AlMe3 adsorbed on α-cristobalite SiO2(101) with 4.9 single silanols per nm², coverage 0.61 per nm², intact by ωB97M-V//r2SCAN+rVV10 (remark: the same calculation in r2SCAN+rVV10 missed its lab check) -> energy of adsorption from one-half of an isolated hexamethyldialuminum molecule -0.62 eV